DFT results

1. nitrogen-vacancy–hydrogen complex near the interface of Si3N4-capped polar GaN, 3.9 Å deep in GaN, interface 1, Ga-face (0001) GaN/Si3N4: HISS (remark: one site in one model; shallow levels aren't counted; the passivant doesn't stay bonded at the defect) lowest-energy charge state with the Fermi level at the GaN valence band edge 2 e, stable charge state at the CBM of GaN 0.00 e